First-principles data

Within r²SCAN, Sr3In4Ga2 (space group C2/m) is found to have a bulk elastic modulus of 39 GPa.
Sr3Au4Bi2 (space group C2/m) was studied in r2SCAN+rVV10, where its average Bader volume per Sr atom equals 19.6 Å3, its average Bader volume per Au atom equals 30.0 Å3 and its average Bader volume per Bi atom equals 35.4 Å3.